Pnma SrCaGe(100) on Ibam Ba2ZnAs2(010) was studied in r2SCAN+rVV10, where its interfacial work of separation equals 0.96 J/m², its shortest interatomic distance across the interface equals 2.99 Å and its interface dipole equals 0.02 eV.